When the etch step CHF3(g) → CHF2 (on 1 La and 1 O) + F (on 3 La), with the surface's La-O formed (CHF3 breaking its C-F bond) on bare hexagonal La2O3(0001) (1.20 nm² cell) is calculated with HSE06-D3(BJ)//r²SCAN+rVV10, the theoretical gap of the thin slab with its surface states (before the step) is 5.38 eV, the highest occupied level of the slab (before the step, relative to vacuum) is -6.45 eV, the lowest unoccupied level of the slab (before the step, relative to vacuum) is -1.07 eV, the theoretical gap of the thin slab with its surface states (at the transition state) is 3.77 eV and the theoretical gap of the thin slab with its surface states (with the products adsorbed) is 5.23 eV. We ran RPBE//rev-vdW-DF2 on the reaction Rh(acac)(cod)* → Rh(cod)* + acac* on Rh(111) precovered with 7.6 O per nm² (1.57 nm² cell, acac: acetylacetonate, cod: 1,5-cyclooctadiene) (remark: the layer has a lower arrangement that the search missed; the layer rearranges into a higher form than its reference, and a lower one may exist; the search may have missed a lower arrangement of the layer) and found that its energy of the transition state relative to the gas-phase reactant is 2.50 eV. We ran r²SCAN+rVV10 on a 5-atom Co cluster on bare AlN(10-10) (lowest heaped or upright form) and found that its shortest Co-Co distance within the cluster is 2.26 Å, its shortest distance to a surface N atom is 2.01 Å, its net Bader charge on the cluster is -0.12 e, its net Hirshfeld spin moment on the cluster is 10.8 μB and its adhesion energy against the free cluster frozen in this shape (positive if bound) is 7.85 eV. We ran transition-state theory with Eckart tunneling on r²SCAN-D4//ωB97X-D3(BJ) on the gas-phase abstraction SiH(CH3)3 + NH2 → SiH(CH2)(CH3)2 + NH3 and found that its log10 of the rate constant in cm³ molecule⁻¹ s⁻¹ (100 °C, high-pressure limit) is -14.1, its log10 of the rate constant in cm³ molecule⁻¹ s⁻¹ (200 °C, high-pressure limit) is -13.9, its log10 of the rate constant in cm³ molecule⁻¹ s⁻¹ (300 °C, high-pressure limit) is -13.7 and its log10 of the rate constant in cm³ molecule⁻¹ s⁻¹ (400 °C, high-pressure limit) is -13.6. We ran HSE06 hybrid DFT on a Ge vacancy near the interface in a HfO2/SiO2/Si0.75Ge0.25(001) stack, Si0.75Ge0.25 strained to Si (at 3.1 Å into Si0.75Ge0.25 off interface 4, the Si0.75Ge0.25 (001) lower face bordering SiO2, with bonds to 2 Ge and 2 Si) (remark: one site in one model; one charge is only metastable; not converged with the cell's size; this method missed its lab check; includes rebonding) and found that its vertical level above valence band of Si0.75Ge0.25 (charge +2 to +1) is 0.04 eV, its relaxation energy after the vertical transition (charge +2 to +1) is 0.25 eV and its mass-weighted displacement ΔQ between the charge states (+2/+1) is 7.4 amu^½ Å. When the reaction Ge-O-H* + TiCl4 → Ge-O-TiCl3* + HCl (next cycle's ligand exchange; following O-H* + GeCl4 → O-GeCl3* + HCl and then O-GeCl3* + H2O → O-GeCl2(OH)* + HCl and then O-GeCl2(OH)* + H2O → O-GeCl(OH)2* + HCl and then O-GeCl(OH)2* + H2O → O-Ge(OH)3* + HCl; the grafted Ge is bonded to one O of the surface) on hydroxylated α-cristobalite SiO2(101) (single silanols, 4.9 OH/nm²) (1.63 nm² supercell) is calculated with r²SCAN+rVV10, the highest occupied level of the slab (before the step, relative to vacuum) is -8.07 eV, the lowest unoccupied level of the slab (before the step, relative to vacuum) is -1.60 eV and the change in the cell's outward dipole (at the transition state, from the surface before the step) is -0.15 e Å. When the reaction Ru(tmm)(CO)3* → Ru(tmm)(CO)2* + CO* on Al-terminated RuAl(100) precovered with 5.0 C2H5 per nm² (1.61 nm² cell, tmm: trimethylenemethane) is calculated with harmonic transition-state theory on rev-vdW-DF2 (remark: this method missed its lab check on clean surfaces' barriers; DFT didn't follow the whole path; may be too fast, as any rise to the separated fragments isn't counted), the log10 of the forward rate constant in s⁻¹ (200 °C) is -11.6, the log10 of the forward rate constant in s⁻¹ (300 °C) is -7.8, the log10 of the forward rate constant in s⁻¹ (400 °C) is -5.2 and the log10 of the reaction probability per collision from the gas (300 °C, if the layer doesn't block it) is -22.2. When the hafnium-carbon pair (HfAl–CAl) in alpha-Al2O3 in R-3c, No. 167 (charge +1, spin 1/2, about C3 symmetry, nucleus: Al with 6 O at 1.77 to 2.21 Å, 3.0 Å from the atom with the most spin, mean of 3 alike) is calculated with r²SCAN on HSE06 geometries (remark: this charge is never the stable one), the net spin on the atom (in its Voronoi cell) is 0.003 electrons.